{"formula": "SrAg3Ga2(1 1 0) surface", "sg": "C2/m", "case": "8.2 Å film", "xc": "DFT-PBEsol", "γ_surf [J/m^2]": 1.0}
{"formula": "NaCa3Bi2H", "sg": "Immm", "xc": "DFT-PBEsol", "directionally averaged hole effective mass (harmonic mean) [m_e]": 0.355, "Voigt–Reuss–Hill shear modulus [GPa]": 26.97, "modulus of elasticity (Hill average) [GPa]": 65.05, "Voigt-Reuss-Hill Poisson ratio ν_VRH": 0.206, "vL (polycrystal) [km/s]": 3.769}
{"formula": "Hg8MgCdSe8Te2", "sg": "C2", "xc": "DFT-r2SCAN", "atomic volume [Å³ per atom]": 30}
{"formula": "LaTl5S4(1 1 0) surface", "sg": "C2/m", "case": "8.1 Å film", "xc": "DFT-r2SCAN", "mean nearest-neighbour (NN) spacing [Å]": 2.775, "slab thickness between the outermost nuclei [Å]": 7.404, "minimum distance between any two atoms [Å]": 2.677}
{"formula": "In2TeS(1 1 0) surface", "sg": "Pmn21", "case": "12.5 Å film", "xc": "DFT-PBEsol", "ionization potential [eV]": 5.1}
{"formula": "NbRuP", "sg": "Pnma", "xc": "BEEF-vdW", "DOS within ~0.4 eV of EF [states/eV per atom]": 0.437}
{"formula": "Cd3HgS3Te", "sg": "P1", "xc": "LC-ωPBE", "calculated E_gap [eV]": 5.6}
{"formula": "Ag2AlF5", "case": "film, in (010) orientation,, about 14 Å thick (on the ordered crystal's own axes), with Br for the outermost F", "xc": "DFT-PBEsol", "ionization potential [eV]": 6.5}
{"formula": "Zn3S2Se", "sg": "P3m1", "xc": "DFT-PBEsol", "calculated E_gap [eV]": 1.5}
{"formula": "Mg3InAlO6", "sg": "R3m", "case": "neutral Mg vacancy (site 3 of 3), 33-atom cell, from the pure elements", "xc": "DFT-r2SCAN", "formation energy E_f [eV]": 9.5}
{"formula": "AuNbS3", "sg": "P21/m", "case": "Ti substitutional on Nb (Ti_Nb), 1 in 6", "xc": "HSE06+D3(BJ)", "calculated energy separation between the highest filled and lowest empty states [eV]": 0.000}
{"formula": "CuAl5(1 1 0) surface", "sg": "Pmmm", "case": "11.2 Å film", "xc": "rev-vdW-DF2", "remark": "doubtful", "DOS within ~0.2 eV of EF [states/eV per atom]": 0.418}
{"formula": "NaLiS2", "sg": "I-4m2", "xc": "vdW-DF3-opt1", "atomic volume [Å³ per atom]": 25}
{"formula": "TiAu3Zn2", "sg": "P4/mmm", "case": "Cu substituting for Zn, 1 in 8", "xc": "TASK", "DOS within ~0.4 eV of EF [states/eV per atom]": 0.387, "spin polarization ratio near the Fermi energy [%]": 17.66, "cell spin magnetic moment [μ_B]": 5.428, "maximum local spin moment [μ_B]": 1.065}
{"formula": "PdN2O6", "case": "nanosheet", "xc": "DFT (LDA)", "ionization potential [eV]": 7.2}
{"formula": "BaCdO2(0 0 1) surface", "sg": "Pnma", "case": "17.9 Å film", "xc": "optB88-vdW", "calculated E_gap [eV]": 1.3}